{"formula": "Bi6GeTe10", "sg": "R-3m", "case": "electron carriers", "xc": "HSE06 with spin–orbit coupling", "peak relaxation-time-normalized power factor at 300 K with S at least 100 μV K⁻¹ in absolute value [×10¹⁰ W/(m K² s)]": 2.8, "peak relaxation-time-normalized power factor at 900 K with S at least 100 μV K⁻¹ in absolute value [×10¹⁰ W/(m K² s)]": 12}
{"formula": "TaFe5Pt6", "sg": "Cmmm", "xc": "r2SCAN with spin–orbit coupling", "magnetic anisotropy energy density [MJ/m³]": 0.20, "anisotropy energy E_ani [meV per magnetic atom]": 0.042, "anisotropy field B_a [T]": 0.45, "magnetic hardness parameter √(K/(μ₀M_s²))": 0.45, "theoretical maximum energy product [kJ/m³]": 236}
{"formula": "Tl2CaPaSe4", "sg": "P2/m", "xc": "r2SCAN+rVV10", "formation energy per atom [eV/atom]": -1.4}
{"formula": "RbZn2(BO3)Cl2", "sg": "R32", "case": "at 300 K", "xc": "r2SCAN", "phonon thermal conductivity (κ_ph) [W/(m K)]": 1.3, "isotope-pure lattice thermal conductivity (LTC) [W/(m K)]": 1.3, "lattice thermal conductivity κ_L for 100 nm grains [W/(m K)]": 1.2, "phononic thermal diffusivity [mm²/s]": 0.89, "mode-heat-capacity-weighted average anharmonic linewidth as a percentage of frequency": 4.0}
{"formula": "K2LiVBr6", "sg": "C2/m", "xc": "r2SCAN with spin–orbit coupling", "magnetic anisotropy energy density [MJ/m³]": 0.046, "anisotropy energy E_ani [meV per magnetic atom]": 0.081}
{"formula": "Mg2IrH5", "sg": "I4mm", "case": "193Ir Mössbauer spectrum", "xc": "r2SCAN", "Ir quadrupole splitting [mm/s]": -0.76, "V_zz(Ir) [×10²¹ V/m²]": -4.91, "asymmetry parameter of the electric field gradient at Ir": 0.00}
{"formula": "Ni3PtCu", "sg": "C2/m", "xc": "r2SCAN", "V_zz(Pt) [×10²¹ V/m²]": -5.13, "asymmetry parameter of the electric field gradient at Pt": 0.09}
{"formula": "Fe(SeO3)2", "sg": "P21/c", "xc": "r2SCAN with spin–orbit coupling", "Fe orbital magnetic moment (spin quantization axis along [0.71 0 1]) [Bohr magnetons]": 0.006, "Fe orbital magnetic moment (spin quantization axis along b) [Bohr magnetons]": 0.014}
{"formula": "LiNd2IrO6", "sg": "P21/c", "xc": "r2SCAN", "V_zz(Ir) [×10²¹ V/m²]": 24.3, "asymmetry parameter of the electric field gradient at Ir": 0.20}
{"formula": "SrIrGa2", "sg": "R-3m", "case": "193Ir Mössbauer spectrum", "xc": "r2SCAN", "Ir quadrupole splitting [mm/s]": 2.06, "V_zz(Ir) [×10²¹ V/m²]": 13.3, "asymmetry parameter of the electric field gradient at Ir": 0.00}
{"formula": "Ba2SrAu", "sg": "Cmcm", "case": "197Au Mössbauer spectrum", "xc": "r2SCAN", "Au quadrupole splitting [mm/s]": -2.33, "V_zz(Au) [×10²¹ V/m²]": -20.2, "asymmetry parameter of the electric field gradient at Au": 0.73}
{"formula": "Ba5Nb2O9(O2)", "sg": "C2/c", "case": "hole transport", "xc": "r2SCAN with spin–orbit coupling", "maximum S²σ/τ at 300 K [×10¹⁰ W/(m K² s)]": 5.3, "maximum S²σ/τ at 600 K [×10¹⁰ W/(m K² s)]": 6.7, "maximum S²σ/τ at 900 K [×10¹⁰ W/(m K² s)]": 5.9}